According to HSE06 on r²SCAN+rVV10 geometries, Be-doped rock-salt SrO (2 Be replacing Sr in 16 formula units) (one quasi-random realization, no residual stress) (remark: not checked against measurements) has a total energy referenced to 0.875 NaCl-type SrO plus 0.125 wurtzite-type BeO of 193 meV per formula unit.